D022 Al3Nb (I4/mmm), D022 structure / HSE06 (remark: not checked against measurements) / areal ballistic conductance for transport normal to the (001) plane 0.0721 ×10¹⁵ S/m² / areal ballistic conductance for transport normal to the (100) plane 0.0759 ×10¹⁵ S/m² / areal ballistic conductance for transport normal to the (110) plane 0.0752 ×10¹⁵ S/m² / areal ballistic conductance for transport normal to the (101) plane 0.0794 ×10¹⁵ S/m² / areal ballistic conductance for transport normal to the (111) plane 0.0779 ×10¹⁵ S/m² / orientation-averaged ballistic conductance per unit area 0.0789 ×10¹⁵ S/m²
BaNb7O9 (P4/mmm), after r2SCAN structural relaxation / LAK / areal ballistic conductance for transport normal to the (001) plane 0.112 ×10¹⁵ S/m² / areal ballistic conductance for transport normal to the (100) plane 0.318 ×10¹⁵ S/m² / areal ballistic conductance for transport normal to the (110) plane 0.304 ×10¹⁵ S/m² / areal ballistic conductance for transport normal to the (101) plane 0.303 ×10¹⁵ S/m² / areal ballistic conductance for transport normal to the (111) plane 0.298 ×10¹⁵ S/m²
Nb3Al2N (P4132), after r2SCAN structural relaxation / r²SCAN + spin-orbit coupling / areal ballistic conductance for transport normal to the (001) plane 0.195 ×10¹⁵ S/m² / areal ballistic conductance for transport normal to the (110) plane 0.196 ×10¹⁵ S/m² / areal ballistic conductance for transport normal to the (111) plane 0.198 ×10¹⁵ S/m²
β-LuAlB4, r2SCAN-relaxed structure, c < a < b / r²SCAN / areal ballistic conductance for transport normal to the (111) plane 0.442 ×10¹⁵ S/m²
Zr5CuSn3 (P63/mcm), after r2SCAN structural relaxation / r²SCAN / areal ballistic conductance for transport normal to the (0001) plane 0.535 ×10¹⁵ S/m² / areal ballistic conductance for transport normal to the (10-10) plane 0.248 ×10¹⁵ S/m² / areal ballistic conductance for transport normal to the (11-20) plane 0.249 ×10¹⁵ S/m² / areal ballistic conductance for transport normal to the (10-11) plane 0.457 ×10¹⁵ S/m²
LaAlSi2 (P-3m1), after r2SCAN structural relaxation / HSE06 / areal ballistic conductance for transport normal to the (0001) plane 0.118 ×10¹⁵ S/m² / areal ballistic conductance for transport normal to the (10-10) plane 0.363 ×10¹⁵ S/m² / areal ballistic conductance for transport normal to the (11-20) plane 0.371 ×10¹⁵ S/m² / areal ballistic conductance for transport normal to the (10-11) plane 0.343 ×10¹⁵ S/m²
LuPtGe (Pnma), r2SCAN structure, axes b < a < c / r²SCAN + spin-orbit coupling / areal ballistic conductance for transport normal to the (001) plane 0.297 ×10¹⁵ S/m² / areal ballistic conductance for transport normal to the (100) plane 0.341 ×10¹⁵ S/m² / areal ballistic conductance for transport normal to the (010) plane 0.550 ×10¹⁵ S/m² / areal ballistic conductance for transport normal to the (110) plane 0.493 ×10¹⁵ S/m² / areal ballistic conductance for transport normal to the (101) plane 0.329 ×10¹⁵ S/m² / areal ballistic conductance for transport normal to the (011) plane 0.500 ×10¹⁵ S/m²
NiHg4 (Im-3m), after r2SCAN structural relaxation / r²SCAN + spin-orbit coupling / areal ballistic conductance for transport normal to the (001) plane 0.265 ×10¹⁵ S/m² / areal ballistic conductance for transport normal to the (110) plane 0.280 ×10¹⁵ S/m² / areal ballistic conductance for transport normal to the (111) plane 0.296 ×10¹⁵ S/m²
Y2Ni2In (Cmmm), r2SCAN-relaxed structure, c < a < b / LAK / areal ballistic conductance for transport normal to the (001) plane 0.507 ×10¹⁵ S/m² / areal ballistic conductance for transport normal to the (100) plane 0.590 ×10¹⁵ S/m² / areal ballistic conductance for transport normal to the (010) plane 0.271 ×10¹⁵ S/m² / areal ballistic conductance for transport normal to the (110) plane 0.586 ×10¹⁵ S/m² / areal ballistic conductance for transport normal to the (101) plane 0.633 ×10¹⁵ S/m² / areal ballistic conductance for transport normal to the (011) plane 0.508 ×10¹⁵ S/m²
C49 zirconium disilicide, r2SCAN-relaxed structure, c < a < b / PBEsol / areal ballistic conductance for transport normal to the (111) plane 0.348 ×10¹⁵ S/m²
Li2ZnGe (P63/mmc), after r2SCAN structural relaxation / PBEsol / areal ballistic conductance for transport normal to the (0001) plane 0.0745 ×10¹⁵ S/m² / areal ballistic conductance for transport normal to the (10-10) plane 0.208 ×10¹⁵ S/m² / areal ballistic conductance for transport normal to the (11-20) plane 0.207 ×10¹⁵ S/m² / areal ballistic conductance for transport normal to the (10-11) plane 0.194 ×10¹⁵ S/m²
zirconium silicon telluride (P4/nmm), after r2SCAN structural relaxation / PBEsol (remark: without dispersion, so weakly bound layers or chains may lie too far apart) / areal ballistic conductance for transport normal to the (001) plane 0.0830 ×10¹⁵ S/m² / areal ballistic conductance for transport normal to the (100) plane 0.323 ×10¹⁵ S/m² / areal ballistic conductance for transport normal to the (110) plane 0.305 ×10¹⁵ S/m² / areal ballistic conductance for transport normal to the (101) plane 0.307 ×10¹⁵ S/m² / areal ballistic conductance for transport normal to the (111) plane 0.296 ×10¹⁵ S/m²